Calculated properties

| formula | symmetry | case | functional | AIMD crystal volume at 1360 K [Å³ per atom] |
|---|---|---|---|---|
| SrPdSb | Pnma | temperature: 1360, phases: crystal | r2SCAN+rVV10 | 27.10 |